amorphous InGaZnO4 (cooled at 270 K/ps), Ga atom (bonded to 4 O; 3.48 Å from the defect) at interstitial H (charge -1; as a hydroxyl; nearest metals Ga at 2.2 Å, In at 2.6 Å, In at 2.6 Å, Zn at 2.9 Å and In at 3.4 Å) by LAK on r2SCAN geometries (remark: such values missed their lab check; a learned potential made the glass; it may ionize in a larger cell; metals trap two of the electrons, and in HSE06 such forms are almost never as stable as charge +1) => C_Q(⁷¹Ga) -9.2 MHz